Computed values

Nb3AsP2 (space group P-6m2) by mBEEF => mean atomic volume 16.1 Å³ per atom
YSnN2 (space group R-3m) by DFT-PBEsol => mean atomic volume 14.3 Å³ per atom
Hf2ZrRh (space group P4/mmm) by PBEsol+DMFT => largest local d moment surviving at long times in the paramagnet 0.067 μB, largest instantaneous d-electron local moment 1.231 μB, m*/m_band 1.026
AgPdO2 (space group Pmmm), on the lattice of AgCuO2 by DFT (r2SCAN) (remark: doubtful: two programs disagree under PBEsol) => mean distance d_avg of the 4 nearest atoms from the Pd site 1.977 Å
scandium gallium aluminum nitride (Sc3Ga2Al2N7) (space group R-3m), at the lattice parameters of Sc3In2Al2N7 by hybrid DFT (HSE06) => calculated electronic band gap 1.57 eV
zirconium tantalum niobium germanide (Zr2TaNbGe2) (space group Immm) by DFT-PBEsol => bulk elastic modulus 160 GPa
CdZn4Se2Te3 (space group R3m), uniaxially strained by +1% along [1-100] by PET-OMat-S (machine-learned potential) => lowest optical phonon frequency at Γ (imaginary shown as negative) 26.95 cm^-1
Ge2Si3C2 (space group R3m) by DFT-PBEsol => bulk elastic modulus 110 GPa